{"compound": "monoclinic ZrO2", "system": "N(i) defect, charge +3", "method": "DFT-r2SCAN", "remark": "such values missed their lab check, which had only other elements", "initial-state Zr 3d binding-energy shift from the perfect crystal (one atom 2.5 Å from the defect's centre) [eV]": 0.52, "initial-state Zr 3d binding-energy shift from the perfect crystal (one atom 2.7 Å from the defect's centre) [eV]": 0.84, "initial-state Zr 3d binding-energy shift from the perfect crystal (mean over 2 atoms 3.0 Å from the defect's centre) [eV]": 0.63, "initial-state Zr 3d binding-energy shift from the perfect crystal (one atom 3.3 Å from the defect's centre) [eV]": 0.73}